Computed values

| compound | case | functional | remark | result |
|---|---|---|---|---|
| clean ruthenium (0001) surface | bis(cyclopentadienyl)cobalt adsorbed on a full inhibitor layer of bis(dimethylamino)dimethylsilane (bound by SiMe2(NMe2)2 → SiC6H17N2* + ½ H2; 1.9 per nm²), 1.57 nm² surface unit cell | transition-state theory on r2SCAN+rVV10 | not checked against measurements; with estimated vibrations | Arrhenius Ea for molecular desorption at 250 °C 0.62 eV; log10 of the pre-exponential factor for molecular desorption in s⁻¹ at 250 °C 16.5; log10 of the molecular desorption rate constant in s⁻¹ at 150 °C 9.0; log10 of the molecular desorption rate constant in s⁻¹ at 250 °C 10.5; log10 of the molecular desorption rate constant in s⁻¹ at 350 °C 11.4 |
| amorphous WO₃ surface bearing 4.1 OH groups per square nanometer, a model of the native oxide on W metal | MoCl5 adsorbed on a full inhibitor layer of ethanol (bound by EtOH + OH* → C2H5O* + H2O; 3.4 per nm²), 1.46 nm² surface unit cell | transition-state theory on optB88-vdW//r2SCAN+rVV10 | not checked against measurements; one patch of a glass that a learned potential made; with estimated vibrations | Arrhenius Ea for molecular desorption at 400 °C 1.04 eV; log10 of the molecular desorption rate constant in s⁻¹ at 250 °C 7.2; log10 of the molecular desorption rate constant in s⁻¹ at 400 °C 9.5; log10 of the molecular desorption rate constant in s⁻¹ at 550 °C 10.9 |
| amorphous HfO₂ with 6.7 OH/nm² | tris(cyclopentadienyl)lanthanum adsorbed on a full inhibitor layer of aniline (bound by aniline + OH* → C6H6N* + H2O; 4.2 per nm²), 1.19 nm² surface unit cell | transition-state theory on rev-vdW-DF2//r2SCAN+rVV10 | not checked against measurements; one patch of a glass that a learned potential made; with estimated vibrations | Arrhenius Ea for molecular desorption at 250 °C 0.65 eV; log10 of the molecular desorption rate constant in s⁻¹ at 150 °C 9.8; log10 of the molecular desorption rate constant in s⁻¹ at 250 °C 11.3; log10 of the molecular desorption rate constant in s⁻¹ at 350 °C 12.3 |
| methylated amorphous SiO2 (a model of SiOCH), with 2.8 Si-CH3 and 1.4 OH per nm², carrying the product of Mo(CO)6 → Mo(CO)5* + CO | H2 adsorbed, 1.45 nm² cell | transition-state theory on optB88-vdW//r2SCAN+rVV10 | not checked against measurements; one patch of a glass that a learned potential made; the slab may have a lower form | Arrhenius Ea for molecular desorption at 250 °C 0.06 eV; log10 of the molecular desorption rate constant in s⁻¹ at 150 °C 11.8; log10 of the molecular desorption rate constant in s⁻¹ at 250 °C 11.9; log10 of the molecular desorption rate constant in s⁻¹ at 350 °C 12.0; log10 of the molecular desorption rate constant in s⁻¹ at 450 °C 12.0 |
| TiN(111), with a full layer of O in the places of the next N, and H on one O in three, carrying the product of O-H* + Ru(EtCp)2 → O-Ru(EtCp)* + EtCpH | H2 adsorbed, 0.93 nm² surface unit cell | transition-state theory on optB88-vdW//r2SCAN+rVV10 | not checked against measurements; the precursor's own reaction is doubtful; the reference surface relaxed to a lower form | Arrhenius Ea for molecular desorption at 250 °C 0.05 eV; log10 of the molecular desorption rate constant in s⁻¹ at 150 °C 12.0; log10 of the molecular desorption rate constant in s⁻¹ at 250 °C 12.2; log10 of the molecular desorption rate constant in s⁻¹ at 350 °C 12.2; log10 of the molecular desorption rate constant in s⁻¹ at 450 °C 12.2 |
| amorphous MoO3 with 4.1 OH per nm² (a model of molybdenum's native oxide), carrying the product of O-H* + Ru(EtCp)2 → O-Ru(EtCp)* + EtCpH | H2 adsorbed, 1.46 nm² surface unit cell | transition-state theory on optB88-vdW//r2SCAN+rVV10 | not checked against measurements; one patch of a glass that a learned potential made; the reference surface relaxed to a lower form | Arrhenius Ea for molecular desorption at 250 °C 0.05 eV; log10 of the molecular desorption rate constant in s⁻¹ at 150 °C 12.0; log10 of the molecular desorption rate constant in s⁻¹ at 250 °C 12.2; log10 of the molecular desorption rate constant in s⁻¹ at 350 °C 12.2; log10 of the molecular desorption rate constant in s⁻¹ at 450 °C 12.2 |
| bare W(110) | MoCl5 adsorbed on a full inhibitor layer of 1,2-ethanedithiol (bound by ethanedithiol → C2H5S2* + ½ H2; 3.4 per nm²), less one molecule per cell,, 1.48 nm² cell | transition-state theory on r2SCAN+rVV10 | not checked against measurements; the inhibitors move aside, over an unknown barrier; with estimated vibrations | Arrhenius Ea for molecular desorption at 400 °C 5.63 eV; log10 of the pre-exponential factor for molecular desorption in s⁻¹ at 400 °C 18.7; log10 of the molecular desorption rate constant in s⁻¹ at 250 °C -35.5; log10 of the molecular desorption rate constant in s⁻¹ at 400 °C -23.4; log10 of the molecular desorption rate constant in s⁻¹ at 550 °C -15.8 |
| bare Mo(110) | H2 adsorbed on a full inhibitor layer of 2,2,6,6-tetramethyl-3,5-heptanedione (enol) (bound by Hthd → C11H19O2* + ½ H2; 1.3 per nm²), 1.54 nm² cell | transition-state theory on r2SCAN+rVV10 | this method missed its lab check on layers' densities and losses; a bond of the adsorbed molecule is much longer than in the gas | Arrhenius Ea for molecular desorption at 250 °C 0.45 eV; log10 of the pre-exponential factor for molecular desorption in s⁻¹ at 250 °C 14.5; log10 of the molecular desorption rate constant in s⁻¹ at 150 °C 9.2; log10 of the molecular desorption rate constant in s⁻¹ at 250 °C 10.2; log10 of the molecular desorption rate constant in s⁻¹ at 350 °C 10.9; log10 of the molecular desorption rate constant in s⁻¹ at 450 °C 11.4 |
| clean copper (111) surface | RuO4 adsorbed on a full inhibitor layer of 1-octanethiol (bound by OctSH → C8H17S* + ½ H2; 6.1 per nm²), 1.48 nm² surface unit cell | transition-state theory on r2SCAN+rVV10 | not checked against measurements; with estimated vibrations | Arrhenius Ea for molecular desorption at 250 °C 0.61 eV; log10 of the pre-exponential factor for molecular desorption in s⁻¹ at 250 °C 15.4; log10 of the molecular desorption rate constant in s⁻¹ at 150 °C 8.1; log10 of the molecular desorption rate constant in s⁻¹ at 250 °C 9.5; log10 of the molecular desorption rate constant in s⁻¹ at 350 °C 10.4 |
| amorphous Al₂O₃ with 7.2 OH/nm² | WF6 adsorbed on a full inhibitor layer of (dimethylamino)trimethylsilane (bound by SiMe3(NMe2) + H* → SiC3H9* + C2H7N; 2.7 per nm²), 1.11 nm² surface unit cell | transition-state theory on optB88-vdW//r2SCAN+rVV10 | not checked against measurements; one patch of a glass that a learned potential made; the slab has a lower form; with estimated vibrations | Arrhenius Ea for molecular desorption at 400 °C 0.37 eV; log10 of the molecular desorption rate constant in s⁻¹ at 250 °C 11.8; log10 of the molecular desorption rate constant in s⁻¹ at 400 °C 12.7; log10 of the molecular desorption rate constant in s⁻¹ at 550 °C 13.2 |